{"compound": "rhombohedral Sb", "space_group": "R-3m, No. 166", "system": "(0001)-plane biaxial strain: +2%", "method": "DFT (PBE)", "strain perpendicular to the (0001) plane [%]": -2.059}
{"compound": "Al4GeO8", "space_group": "C2/m, No. 12", "method": "DFT-LDA", "atomic volume [Å³ per atom]": 9.6}
{"compound": "iridium nickel silicide Ir3Ni2Si10", "space_group": "I4/mmm, No. 139", "method": "PET-OMat-S (machine-learned potential)", "K0 [GPa]": 164}
{"compound": "sodium iron fluoride NaFeF3", "space_group": "Cmcm, No. 63", "system": "ferromagnetic (110) planes stacked antiferromagnetically", "method": "DFT (PBE)", "volumetric mass density [g/cm3]": 3.647, "nearest-neighbor distance averaged over all atoms [angstrom]": 2.138}